formula	system	functional	remark	result
amorphous Ga-Zn oxide (Ga:Zn = 1:5)	O atom (bonded to 1 Ga and 3 Zn at 2.03 to 2.12 Å), defect-free, quenched sample 6	r2SCAN with semicore states	such values missed their lab check; a learned potential made the glass	C_Q (e²qQ/h) of ¹⁷O 3.10 MHz
Cr adatom on free-standing 1H-phase MoS2 monolayer under 6% biaxial tension with a top-face and a bottom-face S vacancy placed as close as possible	at the site where it adsorbs	r2SCAN+rVV10	-	QTAIM charge of Cr 0.49 e; atomic moment of chromium by Hirshfeld analysis 3.60 Bohr magnetons; total spin magnetic moment 2 Bohr magnetons; minimum Cr–Mo distance 2.61 angstrom
bare Pt(111)	Cl atom (in Cl3Si; bonded to Si; one of 3 alike) of reacted Si2Cl6 (split into Cl3Si (on Pt), Cl2Si (on Pt) and Cl (on Pt)), coverage 0.94 per nm²	RPBE ΔSCF on r2SCAN+rVV10 geometries	its lab check passed, but had no case like this; other products may be lower	BE(Cl 2p3/2) relative to the Fermi edge with single-line experimental calibration 198.76 eV
am-SiO2 with a surface OH concentration of 4.1 per nm²	Sb atom (in C2H5OSb; bonded to O, and to 2 O of the surface) of the adsorbed product of the step O-H* + O-Sb(OEt)2* → (O)2Sb(OEt)* + EtOH (earlier: Sb(OEt)3 binds at O-H and loses OEt as EtOH), surface coverage 0.69 nm⁻²	PBEsol ΔSCF on r2SCAN+rVV10 geometries	not checked against measurements; one small patch, and a learned potential made the glass; the surface is metastable, as it has a lower form; the product may have lower forms; less sure, as electrons probably drifted into a level that the hole pulls down	core-level Sb 3d5/2 binding-energy shift (relative to Sb bonded to 3 O in gaseous Sb(OEt)3) 0.47 eV